Calculated properties

We ran BEEF-vdW on Si substituting for Al in SrAl2Te4 in Cccm (1 in 8) and found that its theoretical widest DOS gap near the Fermi level E_F is 0.988 eV and its theoretical energy gap between occupied and unoccupied states is 0.000 eV. When the point defect F_{O} (4-fold site) in fergusonite gadolinium tantalate in C2/c, monoclinic (with 12.5% fluorine) is calculated with PBEsol, the theoretical widest DOS gap near the Fermi level E_F is 3.424 eV and the theoretical energy gap between occupied and unoccupied states is 0.088 eV. When the point defect Al_{Fe}⁰ in NaFeAlH6 in P312, trigonal (supercell size: 72 atoms) is calculated with r²SCAN, the theoretical widest DOS gap near the Fermi level E_F is 1.657 eV and the theoretical energy gap between occupied and unoccupied states is 0.000 eV. We ran HSE06 on SrCuTaS4 in P21/m, monoclinic and found that its theoretical widest DOS gap near the Fermi level E_F is 2.994 eV and its theoretical energy gap between occupied and unoccupied states is 2.994 eV.